According to MACE-MPA-0 (machine-learned potential), CoFeMnNi₅ (space group Amm2) has a mean atomic volume of 11.3 Å^3/atom.
According to rev-vdW-DF2, Te₅Zr (space group Cmcm) has a mean atomic volume of 33.5 Å^3/atom.
According to GGA-PBEsol, LiTiIrSn (space group F-43m) has a mean atomic volume of 15.2 Å^3/atom.
At the EAM (force field) level, TaAu3 (space group Fm-3m) shows a mean atomic volume of 18.0 Å^3/atom.
According to rev-vdW-DF2, HgN₃ (space group P2₁/c) (at p = 2 GPa) has a mean atomic volume of 15.3 Å^3/atom.
At the PET-OMat-S (machine-learned potential) level, As₆Nb₅Ta (space group Amm2) shows a mean atomic volume of 17.8 Å^3/atom.
At the DFT-LDA level, BiCu₆Sn (space group P-6m2) shows a mean atomic volume of 14.4 Å^3/atom.
According to HSE06+D3, C₈H₂₄Ga₂N₂ (space group P2₁/c) has a mean atomic volume of 8.9 Å^3/atom.